Computed values

At the r2SCAN+rVV10 level, Mg3 S1 Te2 (P4<sub>2</sub>/mmc, No. 131) shows a net spin moment of 0.00 μ_B/atom.